Task: estimate the PBE0-D3(BJ) result for the gas-phase reaction TaCl4(OiPr) → TaCl3(OiPr) + Cl.
Answer: r(Ta-Cl), leaving ligand, reactant geometry 2.344 angstrom, cumulative Wiberg-Mayer bond order of the leaving ligand to the remaining fragment 0.86, k$_{rel}$ (relaxed force constant) of the bond undergoing dissociation 198 N/m, atoms-in-molecules (AIM) charge on the leaving ligand in the reactant -0.59 e and unrelaxed electronic dissociation energy 465 kJ mol⁻¹

Task: estimate the PBE0-D3(BJ) result for the gas-phase reaction TaCl4(acac) → TaCl3(acac) + Cl (acac: acetylacetonato).
Answer: r(Ta-Cl), leaving ligand, reactant geometry 2.339 angstrom, cumulative Wiberg-Mayer bond order of the leaving ligand to the remaining fragment 0.88, k$_{rel}$ (relaxed force constant) of the bond undergoing dissociation 188 N/m, atoms-in-molecules (AIM) charge on the leaving ligand in the reactant -0.58 e and unrelaxed electronic dissociation energy 441 kJ mol⁻¹